First-principles data

Calculations on TiRuP4 (P2/m) with DFT-HSE06 yield a mean atomic volume of 15 Å^3/atom.